First-principles data

crystal	symmetry	system	functional	remark	energy of substitution [eV]
CaGa4O7	C2/c	Ge substituting for O (site 1 of 4), 1 in 14	DFT (PBEsol)	-	6.5
Ta2Pd9Te (tantalum palladium telluride)	P4/mmm, no. 123	vanadium substitutional on Ta, 1 out of 4	DFT (PBEsol)	-	0.8
intermetallic Hf3ZrRh2	P4mm, no. 99	vanadium substitutional on Hf (next to 5 Hf, 4 Rh and 4 Zr), 1 out of 12	r2SCAN meta-GGA	-	0.9
intermetallic EuPt4In	F-43m, no. 216	Ba substitutional on Eu, 1 out of 4	r2SCAN meta-GGA	-	1.2
intermetallic Ti4MoCo3	P4/mmm, no. 123	Hf substitutional on Ti (next to 4 Co, 4 Mo and 6 Ti), 1 out of 16	DFT (PBEsol)	-	0.4
zincblende zinc sulfide	-	Mn substitutional on Zn, 1 out of 16	PET-OMat-S+D3(BJ) (machine-learned potential)	-	0.4
intermetallic YAg6Al4	P-6m2, no. 187	Au substitutional on Ag (11-fold site), 1 out of 18	DFT (PBEsol)	-	-0.7
YAg2Si2 (yttrium silver silicide)	I4/mmm, no. 139	Sr substitutional on Y, 1 out of 5	DFT (PBEsol)	-	0.7
In7GaAsSb7	Cm	P substituting for Sb (site 1 of 7), 1 in 21	SG4	doubtful: it includes the strain energy of another functional's geometry	-0.2
intermetallic Ta7Ir6	R-3m, no. 166	Zr substitutional on Ta (15-fold site), 1 out of 28	r2SCAN meta-GGA	-	-0.3
epsilon-indium sulfide	-	Bi substitutional on S, 1 out of 18	r2SCAN+D3(BJ)	-	3.1
Sn2SSe2Te	C2/m	Sb substituting for Te, 1 in 4	DFT (PBEsol)	-	0.9
AgBiTe2 (silver bismuth telluride)	R-3m, no. 166	Sb substitutional on Te, 1 out of 14	r2SCAN meta-GGA	-	0.8
Al3Ga2As2Sb3	R3m, no. 160	In substitutional on Al (next to 3 As and 1 Sb), 1 out of 12	PET-MAD-S 1.6 (machine-learned potential)	-	0.2
NbNi2Si2 (niobium nickel silicide)	I4/mmm, no. 139	Al substitutional on Ni, 1 out of 10	DFT-LDA	doubtful: it includes the strain energy of another functional's geometry	1.1
Ti3HfC2N2	P4mm, no. 99	Mo substitutional on Ti (site 1 of 3), 1 out of 12	DFT (PBEsol)	-	2.9
B20 nickel monosilicide	P213, no. 198	Zn substitutional on Si, 1 out of 16	r2SCAN meta-GGA	-	-0.9
Y5Te (yttrium telluride)	P4/mmm, no. 123	P substitutional on Te, 1 out of 4	r2SCAN+D3(BJ)-ATM	-	0.4
RuI3 (ruthenium(III) iodide)	P63/mcm, no. 193	Mn substitutional on Ru, 1 out of 6	r2SCAN+rVV10	doubtful: the cells may be in different spin or electronic states, so their differences needn't come from the stated change	-2.0
Ga6Al2NP7	R3m	S substituting for P (site 3 of 7), 1 in 21	DFT (PBEsol)	doubtful: it relaxed to a cell whose proportions differ from the given one's by over 8%	0.0
Cu2InFeSe4 (copper indium iron selenide)	I-42m, no. 121	Cd substitutional on Cu, 1 out of 8	r2SCAN meta-GGA	-	-0.7
Al4CO4 (aluminum tetraoxycarbide)	Cmc21, no. 36	Ge substitutional on C, 1 out of 6	HSE06 hybrid DFT	doubtful: it includes the strain energy of another functional's geometry	2.8
Pb5Mg3S7Se	Cm, no. 8	Cl substitutional on S (site 7 of 7), 1 out of 21	optPBE-vdW	doubtful: it includes the strain energy of another functional's geometry	-0.3
Mg3Ag2Al7	R-3m	Si substituting for Al (7-fold site), 1 in 28	HSE06 hybrid DFT	-	0.4
Ti2GaC MAX phase	P63/mmc	Si substituting for Ga, 1 in 8	r2SCAN+D3(BJ)	-	-0.2
Sr2AuZn3	Fmmm	Cd substituting for Zn (site 2 of 2), 1 in 18	r2SCAN meta-GGA	-	0.0
Ca2AuCu3Ge4 (calcium gold copper germanide)	P-4m2, no. 115	Pt substitutional on Au, 1 out of 4	DFT (PBEsol)	-	-0.8
HfNbCoSi2 (hafnium niobium cobalt silicide)	C2/m, no. 12	Ge substitutional on Si (next to 3 Co, 4 Hf, 1 Nb and 1 Si), 1 out of 12	r2SCAN+SOC	doubtful: it includes the strain energy of another functional's geometry	0.8
intermetallic BaCuBi	P63/mmc, no. 194	Sn substitutional on Bi, 1 out of 8	HSE06 hybrid DFT	-	0.9
Cu3AsTe4	I-42m, no. 121	Bi substitutional on As, 1 out of 4	r2SCAN meta-GGA	-	-0.1
Ca9Sn3O2 (calcium tin oxide)	P-3m1, no. 164	Cd substitutional on Ca (14-fold site), 1 out of 18	SevenNet-0 (machine-learned potential)	-	1.3
WV2O6	P42/mnm	Mn substituting for W, 1 in 4	DFT (PBEsol)	doubtful: the cell isn't fully relaxed	0.7